Calculated properties

* Nb$_3$As [P4$_2$/n, tetragonal]: DFT (r2SCAN) density of states at the Fermi level 0.60 per eV per atom
* RhIr$_2$Zn [C2/m, monoclinic]: DFT (r2SCAN) density of states at the Fermi level 0.91 per eV per atom